Calculated properties

amorphous In–Si mixed oxide, In:Si = 14:1 in at.% was studied in HSE06 (remark: a learned potential made the glass; not checked against measurements), where its share of the lowest empty state on In equals 47 %, its share of the lowest empty state on Si equals 1 % and its share of the lowest empty state on O equals 52 %.

a-In-Ga-Zn-O with an In:Ga:Zn atomic ratio of 1:4:1 was studied in HSE06 (remark: a learned potential made the glass), where its share of the lowest empty state on In equals 14 %, its share of the lowest empty state on Ga equals 26 %, its share of the lowest empty state on Zn equals 7 % and its share of the lowest empty state on O equals 52 %.